First-principles data

- phosphorus substituted for nickel at the (011) twin boundary in MnP-structured NiSi, solute coverage of 1.51 nm⁻²: PBEsol + Landauer transport (remark: the same calculation in r2SCAN missed its lab check on pure metals' clean boundaries; may not be converged) solute-induced increase in specific grain boundary resistance 0.030 fΩ m², areal resistance 1.81 fΩ m², mean electron reflection probability 50.8 %, Landauer conductance per unit area 0.2804 ×10¹⁵ S/m²
- dissociative electron attachment to gas-phase IrH₂Cl₂ yielding H⁻ and IrHCl₂: r2SCAN-D4//ωB97X-D3(BJ) (remark: not checked against measurements) 0 K thermochemical limit for the reaction 2.06 eV
- gas-phase dissociation AlBr3(NHMe2)⁺ → AlBr3 + HNMe2⁺: ωB97M-V//ωB97X-D3(BJ) (remark: not checked against measurements) ΔE_diss(0 K) 0.70 eV
- clean GaN(101̄0) surface, reaction Ga(CH3)3(g) → Ga(CH3)2* + CH3* (dissociative adsorption; Ga(CH3)2 goes to the N atom and CH3 to the Ga atom) at two top atoms that surface each other across a trough (bare Ga and bare N), 1.32 nm² simulation cell: r2SCAN+rVV10 bond distance of the new Ga-N bond in the product state 1.95 Å, bond distance of the new C-Ga bond in the product state 1.99 Å
- the reaction RhF6* + Al* → RhF5* + AlF* on Rh(111): rev-vdW-DF2 (remark: this method puts whole depositions too far uphill) energy of reaction with all species adsorbed separately -3.33 eV
- SiBr3I adsorbed on Si-terminated C49-TiSi2(021) (axes a < c < b): optB88-vdW//rev-vdW-DF2 (remark: the same calculation in rev-vdW-DF2 missed its lab check) surface binding energy of the adsorbate, Eb (negative if bound) -0.70 eV, energy of formation from HBr(g), SiH₄(g), HI(g) and H₂(g) -3.69 eV
- gaseous B(NHMe)3, name: tris(methylamino)borane: ωB97X-D3(BJ) Hirshfeld atomic charge of B 0.19 e, Hirshfeld charge on each methylamido ligand -0.06 e
- bare GaAs(110), C atom (in C2H6N; bonded to 3 H and N; one of 2 alike) of the adsorbed product of the step Hf(NMe2)4 → Hf(NMe2)3* + NMe2*, coverage 0.74 per nm²: HSE06 ΔSCF on r2SCAN+rVV10 geometries (remark: not checked against measurements; the product may have lower forms) C 1s BE shift from C attached to 3 H and one N in TDMAHf vapor -1.01 eV
- MnP-type RhSi(011) (axes b < a < c), Si-terminated, with an atomic N adlayer, periodic surface cell of 1.58 square nanometres: RPBE//rev-vdW-DF2 (remark: not checked against measurements; the surface itself rearranges; lies above a mixture of thinner and denser layers in rev-vdW-DF2) adsorbate formation energy averaged over the layer, 2.5 nm⁻², with the chemical potential set by N₂(g) 1.02 eV, adsorbate formation energy averaged over the layer, 5.1 nm⁻², with the chemical potential set by N₂(g) 0.99 eV
- IrCl(CO)₃* + Zn* → Ir(CO)₃* + ZnCl* step on the (111) surface of Ir: rev-vdW-DF2 length of the breaking Ir-Cl bond in the transition state 3.26 Å, Cl–Zn distance in the transition state, forming bond 2.80 Å, magnitude of the TS imaginary frequency with the slab atoms held fixed 26 cm^-1, Q_ads^TS (Bader, net) -0.17 e
- aqueous equilibrium [LaF4(H2O)3]⁻ ⇌ [LaF4(OH)(H2O)]²⁻ + H2O + H⁺: PBE0-D3(BJ)/SMD//B3LYP-D4 with 12 explicit outer waters (remark: the same calculation in ωB97M-V/SMD missed its lab check; the method's mean absolute error on like measurements is 2.2 log units) pKa (25 °C) 14.6
- SiH₂F surface species on an MoSi₂(112) slab (tetragonal, Si-terminated): RPBE//rev-vdW-DF2 (remark: the same calculation in rev-vdW-DF2 missed its lab check) formation energy (gas-phase references: HF, SiH₄, H₂) -1.48 eV
- B-doped wurtzite GaN with B on 8.33% of cation sites, (0001) film, -2% biaxial strain, one Ga₄₄B₄N₄₈ SQS: PBEsol (remark: the same calculation in r2SCAN+rVV10 missed its lab check) εxx^∞ (x ⊥ c) 5.65, ε∞ parallel to c 6.04
- clean RuAl(110), In atom (in CH3In; bonded to C, and to 2 Ru and 2 Al of the surface) of reacted InMe3 (split into CH3In (on Al and Ru) and 2 × CH3 (on Al and Ru)), coverage 1.00 × 10¹⁴ cm⁻²: RPBE ΔSCF on r2SCAN+rVV10 geometries (remark: not checked against measurements; other products may be lower) core-level In 3d5/2 binding-energy shift (relative to In bonded to 3 C in gaseous InMe3, after adding the adsorbate-free surface's work function) -2.02 eV
- elementary step Ta(CH₃)₂Cl* + * → Ta(CH₃)₂* + Cl* on Al₃Ta(110) with Al termination: harmonic transition-state theory on RPBE//rev-vdW-DF2 log10 k_fwd (s⁻¹) at 200 °C 9.0, log10 k_fwd (s⁻¹) at 300 °C 9.8, log10 k_fwd (s⁻¹) at 400 °C 10.3, log10 of the reverse rate coefficient in s⁻¹ per surface site at 300 °C, for unit coverages of the reacting species 8.1
- α-gallium oxide (space group R3̄c), substitutional carbon impurity at the gallium site (C_Ga): r2SCAN with HSE06 band edges (remark: this method missed its lab check) highest stable defect charge state 1 e, lowest stable charge state 0.00 e
- splitting of surface-bound MoO(NH) into surface-bound MoON and one hydrogen adatom on the (001) face of beta-Mo₂N terminated by molybdenum and nitrogen: r2SCAN+rVV10//rev-vdW-DF2 (remark: this method puts whole depositions too far uphill) energy of reaction with all species adsorbed separately 0.62 eV
- the reaction Me-amd* → CH3NC(CH3)NCH2* + H* on Ni-terminated δ-Ni2Si(100) (axes b < a < c), Me-amd: N,N'-dimethylacetamidinate: harmonic transition-state theory on RPBE//rev-vdW-DF2 log10 k_fwd (s⁻¹) at 200 °C 4.5, log10 k_fwd (s⁻¹) at 300 °C 6.0, log10 k_fwd (s⁻¹) at 400 °C 7.1, log10 of the reverse rate coefficient in s⁻¹ per surface site at 300 °C, for unit coverages of the reacting species 6.9
- gaseous Mo(iPr)Cl4, name: tetrachloro(isopropyl)molybdenum: ωB97M-V//ωB97X-D3(BJ) (remark: not checked against measurements) EA (adiabatic) 3.77 eV
- amorphous In-Ga-Zn oxide (In:Ga:Zn = 2:1:1), Ga atom (neighbours O at 1.87, 1.92, 1.96 and 2.07 Å; nearest metal Zn at 2.94 Å; 1.86 Å from the defect) with the most spin in its sphere at an O vacancy (charge +1; the missing O was bonded to 1 In, 2 Ga and 1 Zn; nearest metals Ga at 1.8 Å, Ga at 1.9 Å, In at 2.2 Å, Zn at 2.2 Å and In at 3.7 Å): LAK on r2SCAN geometries (remark: not checked against measurements; a learned potential made the glass; the isotropic part lacks core polarization; this form is never the stable one in HSE06) isotropic ⁶⁹Ga hyperfine interaction A_iso 598 MHz, smallest-magnitude principal value of the ⁶⁹Ga hyperfine tensor 559 MHz, intermediate-magnitude principal value of the ⁶⁹Ga hyperfine tensor 562 MHz, largest-magnitude principal component of the gallium-69 hyperfine interaction 674 MHz
- alpha-alumina, substitutional palladium impurity at the aluminum site (Pd_Al), charge -3, atom: Pd with 3 O at 2.10 Å, part of the defect: r2SCAN net Bader charge on Pd in the ground state -0.06 e
- low-density amorphous InGaZnO₄ (5.53 g/cm³), O atom (bonded to 3 In at 2.06 to 2.18 Å), pristine, quenched model 3: r2SCAN with semicore states (remark: such values missed their lab check; a learned potential made the glass) ¹⁷O QCC (C_Q) 4.10 MHz
- hydroxylated m-ZrO₂(1̄11) surface (4.5 bridging OH/nm²), methoxo(methyl)bis(methylcyclopentadienyl)hafnium adsorbed, lateral cell area 1.33 nm², under 10 Pa of gas: transition-state theory on optB88-vdW//r2SCAN+rVV10 (remark: not checked against measurements; includes a rearrangement of the surface) log10 θeq of the intact molecule at 250 °C, neglecting reactions -3.3
- a single Fe adatom on Ni(111): r2SCAN+rVV10 (remark: this method missed its lab check on barriers) activation energy for adatom hopping along the easiest direction 0.102 eV
- an extra La atom in organosilicate glass (SiCOH) with CH2 as a quarter of its bridges, Fermi level at mid-gap: HSE06 on r2SCAN geometries (remark: not checked against measurements; the glass is a bond-switching model) most stable charge state 1 e
- Mo_4/c-TaN(100) (clean surface, distorted cubic substrate), minimum-energy configuration found, non-reacted with the surface: r2SCAN+rVV10 (remark: this method missed its lab check; rests on an intact structure that is metastable against reacting with the surface; the program warned about an electronic state; the slab's magnetism may be an artefact; a soft, vacancy-free slab, unlike the real crystal) Eb/n relative to isolated adatoms (positive = attractive) 1.40 eV, detachment energy of one atom to an isolated adatom 2.50 eV, energy per atom relative to the bulk metal 1.76 eV, cohesive energy per atom of the adsorbed cluster, including its bonding to the surface, vs. free atoms (positive = bound) 4.23 eV, E_2 + E_2 − EN (adsorbed clusters, N the total number of atoms) 2.68 eV
- interstitial H in amorphous In-Ga-Zn oxide (In:Ga:Zn = 10:1:1), 177-atom sample no. 3: HSE06 + transition-state theory with r2SCAN prefactors (remark: a learned potential made the glass; the activation energy is too high, to judge by measurements) log10 diffusion coefficient (cm²/s) of the defect with charge +1 at T = 100 °C -18.0, log10 diffusion coefficient (cm²/s) of the defect with charge +1 at T = 200 °C -14.4, log10 diffusion coefficient (cm²/s) of the defect with charge +1 at T = 300 °C -12.1, log10 diffusion coefficient (cm²/s) of the defect with charge +1 at T = 400 °C -10.5
- TiO₂ in the rutile structure with Al on 2 of the Ti sites and 1 O site left vacant in 8 formula units, fully strained (110) epilayer on IrO₂, lowest-energy configuration sampled, SG Cm, axes as in ideal rutile, a ≤ b: LDA (remark: the same calculation in PBEsol on the r2SCAN+rVV10 structure missed its lab check) a-axis high-frequency permittivity ε∞ 5.75, b-axis optical permittivity 5.75, optical dielectric constant along the c axis 6.14
- a-In–Ga–Zn–O with cation ratio In:Ga:Zn = 3:1:2, Ga atom (bonded to 5 O; 2.85 Å from the defect) at interstitial H (charge -1; as a hydroxyl; nearest metals Zn at 2.5 Å, Ga at 2.9 Å, In at 2.9 Å, Ga at 2.9 Å and In at 3.0 Å): LAK on r2SCAN geometries (remark: such values missed their lab check; a learned potential made the glass; it may ionize in a larger cell; metals trap two of the electrons, and in HSE06 such forms are almost never as stable as charge +1) C_Q(⁷¹Ga) -26.8 MHz
- fluorinated m-ZrO₂(1̄11), F areal density 18.0 × 10¹⁴ cm⁻², reaction Zr(OCH3)4* → Zr vacancy + Zr(OCH3)4(g) at a top Zr atom (originally bonded to already come out onto the surface, 6.4 Å from its site, and has 6 F), for a reconstructed variant of the surface, lateral cell area 1.33 nm²: ωB97M-V//r2SCAN+rVV10 (remark: not checked against measurements; includes a rearrangement of the surface; the surface has many rebuilt forms, and lower ones may exist; the surface is metastable, as it has a lower form) E_des(etch product) 3.99 eV
- 4H-silicon carbide, substitutional strontium impurity at the silicon site (Sr_Si), at the 2a Wyckoff position with 4 C nearest neighbours, average distance 1.88 Å: DD-RSH-CAM ZPL energy for hole capture by the -2 charge state 1.95 eV, reorganization energy for hole capture by the q = -2 defect 0.43 eV, ⟨ħω⟩ (h⁺ capture, initial q = -2) 66 meV, lower bound on the electron–phonon coupling strength (Huang–Rhys S) for hole capture at defect charge -2 6.6, crossing-point barrier for nonradiative multiphonon hole capture by the center in charge state -2 1.33 eV, emission peak energy for radiative hole capture in charge state -2 1.52 eV
- SF₆ on Si(100)-(2×1) where every dimer carries one OH on one atom and one H on the other, the OH always on the same side of the row, molecular adsorption, coverage 0.85 nm⁻²: r2SCAN+rVV10 (remark: at best metastable, as a reacted form is lower in r2SCAN+rVV10) surface deformation energy 0.01 eV, molecular deformation energy on adsorption 0.00 eV, interaction energy of the strained adsorbate and surface in the distortion/interaction analysis -0.27 eV, nonlocal correlation contribution to the adsorption energy (dispersion) -0.20 eV